Cu2ZnGeTe4 (I-42m), Mg substituting for Cu, 1 in 8 by rMS-RPBEl (remark: doubtful: it includes the strain energy of another functional's geometry) => substitution energy -1.0 eV
Y2ScCu3 (P4/mmm), (101) surface, 12.7 Å film by SG4 (remark: doubtful: it includes the strain energy of another functional's geometry) => surface energy 1.6 J/m2
Mn4Co5Ni (P4/mmm) by PET-OMat-S (machine-learned potential) => formation energy 0.0 eV/atom
TaNi₄Al₅ (P4/mmm, No. 123), (110) surface plane, 6.0 Å film by r2SCAN+rVV10 (remark: doubtful: it includes the strain energy of another functional's geometry) => surface energy 2.2 J/m2